DFT results

SmHP₄O₁₂ (space group #2) by r2SCAN meta-GGA -> second-order elastic constant C11 105 GPa, second-order elastic constant C12 -4.9 GPa, second-order elastic constant C13 26.6 GPa, second-order elastic constant C22 76.2 GPa, second-order elastic constant C23 12.3 GPa, second-order elastic constant C33 103 GPa
Co₂Zr₂Si (space group #15) by r2SCAN meta-GGA -> second-order elastic constant C11 261 GPa, second-order elastic constant C12 126 GPa, second-order elastic constant C13 144 GPa, second-order elastic constant C22 230 GPa, second-order elastic constant C23 146 GPa, second-order elastic constant C33 205 GPa
C₉H₆N₆ (space group #2) by r²SCAN+rVV10 -> second-order elastic constant C45 4.6 GPa, second-order elastic constant C46 -1.2 GPa, second-order elastic constant C56 -2.0 GPa
NaSbP2S6 (space group P21) by r2SCAN meta-GGA -> second-order elastic constant C44 14.1 GPa, second-order elastic constant C55 11.6 GPa, second-order elastic constant C66 11.0 GPa, second-order elastic constant C15 2.3 GPa, second-order elastic constant C25 0.3 GPa, second-order elastic constant C35 2.5 GPa
RhGaCa₂O₆ (space group #14) by r2SCAN meta-GGA -> second-order elastic constant C46 -3.5 GPa
C₈H₁₄O₄ (space group #1) by r²SCAN+rVV10 -> second-order elastic constant C11 22.1 GPa, second-order elastic constant C12 10.0 GPa, second-order elastic constant C13 9.4 GPa, second-order elastic constant C22 18.5 GPa, second-order elastic constant C23 19.9 GPa, second-order elastic constant C33 39.6 GPa
BiSb₂Te₃ (space group #164) by r²SCAN+rVV10 -> second-order elastic constant C11 77.9 GPa, second-order elastic constant C12 20.8 GPa, second-order elastic constant C13 21.6 GPa, second-order elastic constant C33 34.2 GPa, second-order elastic constant C44 25.5 GPa, second-order elastic constant C14 13.7 GPa
AlCu₂ (space group #139) by r2SCAN meta-GGA -> second-order elastic constant C11 166 GPa, second-order elastic constant C12 158 GPa, second-order elastic constant C13 114 GPa, second-order elastic constant C33 225 GPa, second-order elastic constant C44 111 GPa, second-order elastic constant C66 119 GPa
Sc2RhGe (space group P21/m) by r2SCAN meta-GGA -> second-order elastic constant C44 64.0 GPa, second-order elastic constant C55 30.5 GPa, second-order elastic constant C66 69.5 GPa, second-order elastic constant C15 11.6 GPa, second-order elastic constant C25 6.3 GPa, second-order elastic constant C35 -10.8 GPa
ordered SiTe₁.₅S₀.₅ (space group #8) by r²SCAN+rVV10 (remark: elastically unstable) -> second-order elastic constant C44 -0.7 GPa, second-order elastic constant C55 1.5 GPa, second-order elastic constant C66 6.4 GPa, second-order elastic constant C15 -2.1 GPa, second-order elastic constant C25 2.0 GPa, second-order elastic constant C35 1.1 GPa
C14H28N2O8 (space group P-1) by r²SCAN+rVV10 -> second-order elastic constant C44 8.4 GPa, second-order elastic constant C55 10.6 GPa, second-order elastic constant C66 16.1 GPa, second-order elastic constant C14 -1.3 GPa, second-order elastic constant C15 -1.2 GPa, second-order elastic constant C16 8.6 GPa
C₂₀H₂₀Cl₂N₄PtS₄ (space group #2) by r²SCAN+rVV10 -> second-order elastic constant C11 21.0 GPa, second-order elastic constant C12 8.3 GPa, second-order elastic constant C13 6.4 GPa, second-order elastic constant C22 28.8 GPa, second-order elastic constant C23 8.2 GPa, second-order elastic constant C33 20.5 GPa
CuMgGe2O6 (space group C2/c) by r2SCAN meta-GGA (remark: elastically unstable) -> second-order elastic constant C11 200 GPa, second-order elastic constant C12 74.6 GPa, second-order elastic constant C13 82.3 GPa, second-order elastic constant C22 167 GPa, second-order elastic constant C23 95.1 GPa, second-order elastic constant C33 257 GPa
TaHfB₄ (space group #71) by r2SCAN meta-GGA -> second-order elastic constant C11 622 GPa, second-order elastic constant C12 106 GPa, second-order elastic constant C13 168 GPa, second-order elastic constant C22 628 GPa, second-order elastic constant C23 170 GPa, second-order elastic constant C33 451 GPa
Zn2P2S6 (space group C2/m) by r²SCAN+rVV10 -> second-order elastic constant C11 128 GPa, second-order elastic constant C12 40.8 GPa, second-order elastic constant C13 7.1 GPa, second-order elastic constant C22 129 GPa, second-order elastic constant C23 5.8 GPa, second-order elastic constant C33 36.1 GPa
TaSrO₂N (space group #26) by r2SCAN meta-GGA -> second-order elastic constant C44 74.3 GPa, second-order elastic constant C55 104 GPa, second-order elastic constant C66 113 GPa